Calculated properties

Calculations on Mg3La2Pd2 (space group C2/m) with r2SCAN meta-GGA yield a volume of 23.9 Å³ per atom.
Calculations on Cs2MgPbP2 (space group P-4m2) with GGA-PBEsol yield a volume of 31.4 Å³ per atom.
With SevenNet-0 (machine-learned potential), we obtain for RuNiPt4 (space group Amm2) a volume of 14.6 Å³ per atom.
With GGA-PBEsol, we obtain for BaSrMgGa2As4 (space group Cm) a volume of 24.3 Å³ per atom.
Calculations on ordered GeS0.4Se0.2Te0.4 (space group Cm) with MACE-MPA-0 (machine-learned potential) yield a volume of 25.1 Å³ per atom.
Calculations on Ca2Zn3Ge (space group Pmc21) with GGA-PBEsol yield a volume of 19.9 Å³ per atom.
With r²SCAN+D3(BJ), we obtain for Hf3S4Te2 (space group C2/m) a volume of 26.4 Å³ per atom.
With MACE-MPA-0 (machine-learned potential), we obtain for HfAgAu7 (space group Fmm2) a volume of 18.3 Å³ per atom.